{"formula": "Hf2VN3", "sg": "P-3m1", "xc": "r²SCAN", "remark": "doubtful", "computed band gap E_g [eV]": 0.0}
{"formula": "NbMn₄P₂", "sg": "P4₂/mnm", "case": "(0 0 1) slab, film thickness 5.4 Å", "xc": "HSE", "computed band gap E_g [eV]": 0.0}